DFT results

Formula  Symmetry  Case  Method  Remark  Result
Ca3AuAl3Ge2  P31m  neutral Al antisite on the Ca site, 27 atoms per supercell  r2SCAN meta-GGA  -  D(E) averaged from about 0.4 eV below to about 0.4 eV above E_F 0.226 states/eV per atom
V6SnGe  Pm-3  neutral Ge vacancy, 32-atom cell  HSE06 hybrid DFT  -  D(E) averaged from about 0.4 eV below to about 0.4 eV above E_F 0.792 states/eV per atom
HfCrAl6  P4/mmm  -  HSE06 hybrid DFT  -  D(E) averaged from about 0.4 eV below to about 0.4 eV above E_F 0.248 states/eV per atom; spin polarization around the Fermi energy -32.40 %; largest local magnetic moment (spin contribution) 3.436 Bohr magnetons
TiPtAl5  P4/mmm  -  SCAN  -  D(E) averaged from about 0.4 eV below to about 0.4 eV above E_F 0.452 states/eV per atom
Bi3Se4  R-3m  Zr incorporated on the Bi sublattice (site 2 of 2), 1 out of 12  r2SCAN+D3(BJ)  -  D(E) averaged from about 0.4 eV below to about 0.4 eV above E_F 0.503 states/eV per atom
IrPt3Sb8  R-3  neutral Sb vacancy (next to 3 Pt and 1 Sb), 24 atoms per supercell  DFT (PBEsol)  -  D(E) averaged from about 0.4 eV below to about 0.4 eV above E_F 0.419 states/eV per atom
PtPd4InGe  P4/mmm  Al incorporated on the Pt sublattice, 1 out of 4  r2SCAN+rVV10  -  D(E) averaged from about 0.4 eV below to about 0.4 eV above E_F 0.217 states/eV per atom
YC2  C2/m  neutral C vacancy (next to 1 C), 24 atoms per supercell  r2SCAN meta-GGA  -  D(E) averaged from about 0.4 eV below to about 0.4 eV above E_F 0.165 states/eV per atom
YPb3  Pm-3m  -  DFT (PBEsol)  doubtful  D(E) averaged from about 0.4 eV below to about 0.4 eV above E_F 0.504 states/eV per atom
D019 MoCo3  -  Ag incorporated on the Co sublattice, 1 out of 18  r2SCAN meta-GGA  -  D(E) averaged from about 0.4 eV below to about 0.4 eV above E_F 0.732 states/eV per atom; spin polarization around the Fermi energy 5.26 %; M_tot per cell 11.69 Bohr magnetons; largest local magnetic moment (spin contribution) 1.190 Bohr magnetons
Ti2W5  R-3m  Ta incorporated on the W sublattice (next to 6 Ti and 8 W), with 2.86% tantalum  r2SCAN+SOC  -  D(E) averaged from about 0.4 eV below to about 0.4 eV above E_F 0.837 states/eV per atom
Cu2C3S3  P-1  Be incorporated on the S sublattice (site 1 of 3), 1 out of 12  WC  -  D(E) averaged from about 0.4 eV below to about 0.4 eV above E_F 0.177 states/eV per atom
SrCa2Zn2  C2/m  Ba incorporated on the Sr sublattice, 1 out of 5  HSE06 hybrid DFT  -  D(E) averaged from about 0.4 eV below to about 0.4 eV above E_F 0.698 states/eV per atom
BaPtGaSn2  I4mm  Sb incorporated on the Sn sublattice, with 10% antimony  r2SCAN meta-GGA  -  D(E) averaged from about 0.4 eV below to about 0.4 eV above E_F 0.317 states/eV per atom
Sc2Pd5Al  Pbam  Cd substituting for Pd (next to 2 Al, 7 Pd and 4 Sc), 1 in 20  HSE06 hybrid DFT  -  D(E) averaged from about 0.4 eV below to about 0.4 eV above E_F 0.429 states/eV per atom
Hf3Ti2C5  Immm  neutral Hf vacancy (site 2 of 2), 30 atoms per supercell  r2SCAN+SOC  -  D(E) averaged from about 0.4 eV below to about 0.4 eV above E_F 0.255 states/eV per atom
Ca2Pd3Si  R-3m  neutral Pd vacancy, 24 atoms per supercell  HSE06 hybrid DFT  -  D(E) averaged from about 0.4 eV below to about 0.4 eV above E_F 0.244 states/eV per atom
WAl5  P6322  Co incorporated on the W sublattice, with 25% cobalt  HSEsol  -  D(E) averaged from about 0.4 eV below to about 0.4 eV above E_F 0.253 states/eV per atom
MnCu3Te4  P-43m  neutral Mn-on-Te antisite, 32-atom cell  r2SCAN meta-GGA  -  D(E) averaged from about 0.4 eV below to about 0.4 eV above E_F 0.552 states/eV per atom; spin polarization around the Fermi energy 30.30 %; M_tot per cell 15.87 Bohr magnetons; largest local magnetic moment (spin contribution) 4.533 Bohr magnetons
Sc3Hf2Sb3  P63/mcm  -  r2SCAN meta-GGA  -  D(E) averaged from about 0.4 eV below to about 0.4 eV above E_F 0.593 states/eV per atom
Lu4HfN4  I4/m  -  DFT (PBEsol)  -  D(E) averaged from about 0.4 eV below to about 0.4 eV above E_F 0.316 states/eV per atom
VS  P-6m2  neutral vanadium vacancy, 36 atoms per supercell  DFT (PBEsol)  -  D(E) averaged from about 0.4 eV below to about 0.4 eV above E_F 0.653 states/eV per atom
In2Ga2N3As  P3m1  -  HSE06 hybrid DFT  -  D(E) averaged from about 0.4 eV below to about 0.4 eV above E_F 0.054 states/eV per atom
La2PdAs  Cmcm  neutral Pd antisite on the As site, 32 atoms per supercell  SOGGA  -  D(E) averaged from about 0.4 eV below to about 0.4 eV above E_F 0.695 states/eV per atom
SnGe2  I41/amd  In incorporated on the Sn sublattice, 1 out of 10  DFT (PBEsol)  -  D(E) averaged from about 0.4 eV below to about 0.4 eV above E_F 0.167 states/eV per atom
Zr5Ga4  P63/mcm  Hf incorporated on the Zr sublattice (14-fold site), 1 out of 20  r2SCAN meta-GGA  -  D(E) averaged from about 0.4 eV below to about 0.4 eV above E_F 0.843 states/eV per atom
MgMn2Zn3Se6  P-62m  -  DFT-LDA  -  D(E) averaged from about 0.4 eV below to about 0.4 eV above E_F 0.154 states/eV per atom; spin polarization around the Fermi energy 9.33 %; largest local magnetic moment (spin contribution) 4.190 Bohr magnetons
Ti2Mo2SSe7  P3m1  neutral Ti vacancy (site 2 of 2), 36 atoms per supercell  DFT-LDA  doubtful: the cells may differ in a second way, such as a distortion that only some of them made, so their differences needn't come from the stated change  D(E) averaged from about 0.4 eV below to about 0.4 eV above E_F 0.358 states/eV per atom
HfSi2  C2/c  Rh incorporated on the Si sublattice (next to 4 Hf and 4 Si), 1 out of 20  r2SCAN meta-GGA  -  D(E) averaged from about 0.4 eV below to about 0.4 eV above E_F 0.270 states/eV per atom
ZrAuZn4  P6/mmm  -  r2SCAN meta-GGA  -  D(E) averaged from about 0.4 eV below to about 0.4 eV above E_F 0.377 states/eV per atom
Ba5Rh2Au  Fmmm  Ni incorporated on the Au sublattice, 1 out of 4  r2SCAN meta-GGA  -  D(E) averaged from about 0.4 eV below to about 0.4 eV above E_F 0.658 states/eV per atom
ScHf5N6  C2/m  -  HISS  -  D(E) averaged from about 0.4 eV below to about 0.4 eV above E_F 0.247 states/eV per atom